First-principles data

compound	symmetry	case	functional	result
BaSiP2	I-42d	-	r2SCAN+rVV10	shear modulus 33 GPa; Young's modulus 83 GPa
Ag2ZnSnSeS3	Cm	-	r2SCANh	volume 24 Å³/atom
La16RePd15Sb32	I-42m	-	r2SCAN+rVV10	density 8.01 g/cm³; energy above competing phases 26 meV/atom; cohesive energy 4.58 eV/atom; states at Fermi level 0.57 per eV per atom
ErMoO4Cl	C2/m	-	r2SCAN	volume 17 Å³/atom
BiMg2FeO6	R3	-	HSE06	calculated band gap 2.5 eV
Mg3ZrCu8 (0001) surface	P3m1	slab: large	RPBE	adsorption energy of Cl by RPBE -1.48 eV; adsorption energy of OH by RPBE -1.00 eV; adsorption energy of Cl less that of OH by RPBE -0.486 eV
CuZn2GaS4	I-4	(100) surface	RPBE	adsorption energy of H by RPBE 0.01 eV
Ag2CdSnTe3S	Cm	-	r2SCAN+rVV10	formation energy -0.3 eV/atom